Calculated properties

DFT (LDA) gives Ge3 Se4 Sn1 (space group Pm, #6) (+2% uniaxial strain along [100]) an E_strained − E_unstrained of 0.764 meV per atom and a uniaxial stress (+ tensile, − compressive) of 0.515 GPa.
rigid-ion Morse (force field) predicts that BaSrTi2O6 (space group Cm) (+1% biaxial strain in the (001) plane) (remark: doubtful) has an E_strained − E_unstrained of 1.782 meV per atom and a mean in-plane stress σ_∥ (positive = tensile) of 2.231 GPa.